Calculated properties

| Compound | Space group | Functional | Calculated band-gap energy [eV] |
|---|---|---|---|
| RbCu(CO₃)₂ | #148 | DFT-HSE06 | 2.04 |
| CsRbB₂Cl₈ | #147 | DFT-HSE06 | 7.28 |